Within DFT (PBEsol), O substituting for N (O_N) (next to 2 Hf and 4 Ti) in HfN4Ti3 (space group C2/m, No. 12) (x_O = 25%) is found to have a lattice parameter a of 10.03 angstrom, a b-axis lattice constant of 3.035 angstrom, a lattice parameter c of 5.307 angstrom, an average distance from the dopant site to its 6 nearest neighbors of 2.232 angstrom and a per-atom volume change ΔV/V0 of 0.693 %. Within PBE+D3(BJ), MoSTe (space group P63mc, No. 186) is found to have a lattice parameter a of 3.317 angstrom, a lattice parameter c of 12.76 angstrom, a mass density of 6.980 g/cm³, a mean nearest-neighbor separation of 2.515 angstrom and a mean interlayer spacing ⟨d⟩ of 6.382 angstrom. α-quartz O2Si (space group P3221, No. 154) was studied in DFT (PBEsol), where its lattice parameter a equals 4.958 angstrom, its lattice parameter c equals 5.452 angstrom, its mass density equals 2.579 g/cm³, its mean nearest-neighbor separation equals 1.621 angstrom and its average nearest-neighbor distance around Si (CN = 4) equals 1.623 angstrom. Experimentally, it has a = 4.91, c = 5.371 Å (α-quartz, natural mineral, XRD Rietveld) and a density of 2.65 g/cm³ (β-quartz (low-temperature, trigonal), 298 K). Within DFT (PBE), Sb substituting for Zn (Sb_Zn) in smithsonite (CO3Zn) (space group R-3c, No. 167) (1/6 substitution) is found to have a lattice parameter a of 4.771 angstrom, a lattice parameter c of 16.11 angstrom, an average distance from the dopant site to its 6 nearest neighbors of 2.470 angstrom and a per-atom volume change ΔV/V0 of 8.149 %. MoReS8Sn2 (space group Pmm2, No. 25) was studied in rev-vdW-DF2, where its lattice parameter a equals 3.319 angstrom, its b-axis lattice constant equals 11.95 angstrom and its lattice parameter c equals 6.267 angstrom. Within r2SCAN meta-GGA, In substituting for Al (In_Al) in Al2O4Zn spinel (space group Fd-3m, No. 227) (1/8 substitution) is found to have a lattice parameter a of 8.192 angstrom, an average distance from the dopant site to its 6 nearest neighbors of 2.124 angstrom and a per-atom volume change ΔV/V0 of 4.153 %. Within DFT (PBE), C substituting for N (site 5 of 6) in YSc3Al2N6 (space group P3m1) (5.56% C) is found to have a lattice parameter a of 3.162 angstrom, a lattice parameter c of 15.37 angstrom, an average distance from the dopant site to its 6 nearest neighbors of 2.267 angstrom and a per-atom volume change ΔV/V0 of 0.664 %. Si substituting for Al (Si_Al) (site 1 of 2) in AlAs2B (space group P-4m2, No. 115) (x_Si = 16.7%) was studied in DFT (PBEsol), where its lattice parameter a equals 3.641 angstrom, its lattice parameter c equals 16.04 angstrom, its average distance from the dopant site to its 4 nearest neighbors equals 2.352 angstrom and its per-atom volume change ΔV/V0 equals -1.098 %. Within r2SCAN meta-GGA, W substituting for vanadium (W_V) in Si2TiV (space group Pmmm, No. 47) (x_W = 25%) is found to have a lattice parameter a of 3.430 angstrom, a b-axis lattice constant of 3.751 angstrom, a lattice parameter c of 4.288 angstrom, an average distance from the dopant site to its 12 nearest neighbors of 2.738 angstrom and a per-atom volume change ΔV/V0 of 1.684 %. zincblende GeSi was studied in DFT (PBE), where its lattice parameter a equals 5.597 angstrom, its mass density equals 3.816 g/cm³, its mean nearest-neighbor separation equals 2.424 angstrom and its average nearest-neighbor distance around Si (CN = 4) equals 2.424 angstrom. C4HfNb2Ta (space group Cmmm, No. 65) was studied in r2SCAN meta-GGA, where its lattice parameter a equals 6.382 angstrom, its b-axis lattice constant equals 9.030 angstrom and its lattice parameter c equals 3.187 angstrom. Within r2SCAN meta-GGA, Cl substituting for O (Cl_O) (site 2 of 2) in BCaNaO3 (space group C2/c, No. 15) (x_Cl = 16.7%) is found to have a lattice parameter a of 5.305 angstrom, a b-axis lattice constant of 10.04 angstrom, a lattice parameter c of 6.849 angstrom, an average distance from the dopant site to its nearest neighbor of 1.961 angstrom and a per-atom volume change ΔV/V0 of 24.60 %. Within DFT (PBEsol), Al substituting for Ge in GeSi2O6 (space group C2) (1 in 4) is found to have a lattice parameter a of 8.770 angstrom, a b-axis lattice constant of 4.944 angstrom, a lattice parameter c of 5.520 angstrom, an average distance from the dopant site to its 4 nearest neighbors of 1.745 angstrom and a per-atom volume change ΔV/V0 of 1.780 %. CIn2N (space group R-3m, No. 166) was studied in DFT (PBE), where its lattice parameter a equals 3.343 angstrom, its lattice parameter c equals 16.86 angstrom, its mass density equals 7.809 g/cm³, its mean nearest-neighbor separation equals 2.380 angstrom and its separation of the closest pair of atoms equals 2.374 angstrom. AlRu2Ta (space group P4/mmm, No. 123) was studied in DFT (PBE), where its lattice parameter a equals 3.116 angstrom, its lattice parameter c equals 6.096 angstrom, its mass density equals 11.50 g/cm³, its mean nearest-neighbor separation equals 2.671 angstrom and its separation of the closest pair of atoms equals 2.662 angstrom. GeSiTi2 (space group P21/m, No. 11) was studied in DFT (PBEsol), where its lattice parameter a equals 5.023 angstrom, its b-axis lattice constant equals 3.633 angstrom and its lattice parameter c equals 13.41 angstrom. Within DFT (PBEsol), TaNb3N4 (space group P-6m2) is found to have a lattice parameter a of 2.954 angstrom and a lattice parameter c of 11.03 angstrom. Within rev-vdW-DF2, MoTe8W3 (space group Pmm2, No. 25) is found to have a lattice parameter a of 3.536 angstrom, a b-axis lattice constant of 14.10 angstrom and a lattice parameter c of 6.125 angstrom. PtS2Se2Sn (space group P-3m1, No. 164) was studied in PBE+D3(BJ), where its lattice parameter a equals 3.726 angstrom and its lattice parameter c equals 10.64 angstrom. Within rev-vdW-DF2, BN (space group P-6m2, No. 187) is found to have a lattice parameter a of 2.511 angstrom and a lattice parameter c of 6.474 angstrom. In experiments on it, a = 2.504, c = 6.661 Å (α, hexagonal). Within DFT (PBEsol), La substituting for Ca (La_Ca) (next to 1 Ge and 3 Si) in Ca2GeSiSr2 (space group Pmn21, No. 31) (1/8 substitution) is found to have a lattice parameter a of 4.918 angstrom, a b-axis lattice constant of 7.978 angstrom, a lattice parameter c of 9.084 angstrom, an average distance from the dopant site to its 4 nearest neighbors of 3.034 angstrom and a per-atom volume change ΔV/V0 of 0.421 %. GeN2OSi (space group P21, No. 4) was studied in DFT (PBEsol), where its lattice parameter a equals 5.370 angstrom, its b-axis lattice constant equals 4.987 angstrom and its lattice parameter c equals 5.386 angstrom. Within DFT (PBE), Bi substituting for Sb (Bi_Sb) in β-AgMgSb (1/8 substitution) is found to have a lattice parameter a of 4.464 angstrom, a lattice parameter c of 6.920 angstrom, an average distance from the dopant site to its 9 nearest neighbors of 3.116 angstrom and a per-atom volume change ΔV/V0 of 0.761 %. Within PBE+D3(BJ), NbSe2 (space group P63/mmc, No. 194) is found to have a lattice parameter a of 3.419 angstrom, a lattice parameter c of 12.54 angstrom, a mass density of 6.561 g/cm³, a mean nearest-neighbor separation of 2.591 angstrom and a mean interlayer spacing ⟨d⟩ of 6.271 angstrom. Experiment gives it a = 3.45 Å (2H) and a density of 6.25 g/cm³.